First-principles data

DFT-PBE predicts that cubic ScMg$_2$TaO$_6$ [Fm$\bar{3}$m] has a lowest optical phonon at the zone centre (negative if imaginary) of -304.3 cm⁻¹.

DFT-PBEsol predicts that tetragonal ScNbO$_4$ [I$\bar{4}$m2] (remark: without LO-TO splitting) has a highest zone-center phonon frequency of 654 cm-1.

DFT-PBE predicts that Mn2Fe3Co3 [Pmm2] (+1.2% uniaxial strain along [100]) (remark: doubtful) has a density of states within about 0.2 eV of the Fermi level of 1.200 states/eV per atom, a spin polarisation near the Fermi level of 20.54 % and a largest spin moment on one atom of 1.649 μB.

PET-OMAD-S (machine-learned potential) gives rhombohedral Mg$_4$GaSb [R$\bar{3}$m] a formation energy of -0.24 eV/atom.

revTPSS predicts that cubic MnFe [Pm$\bar{3}$m] has a density of states within about 0.2 eV of the Fermi level of 1.094 states/eV per atom, a mean Fermi velocity of 3.174 10⁵ m/s, a spin polarisation near the Fermi level of 51.84 % and a largest spin moment on one atom of 1.557 μB.

DFT-PBE gives tetragonal PbSrHf$_2$O$_6$ [P4/mmm] (pressure: 3 GPa) a lattice constant a of 4.120 Å, a lattice constant c of 8.245 Å, a density of 8.872 g/cm³, a mean distance to the nearest neighbour of 2.226 Å and a mean distance from the Pb site to its 12 nearest neighbours of 2.937 Å.

DFT-PBEsol gives a sheet of CuCl a calculated smallest direct gap of 1.373 eV.

LAK predicts that orthorhombic ScLuTa$_2$O$_8$ [Imm2] has a calculated smallest direct gap of 4.056 eV.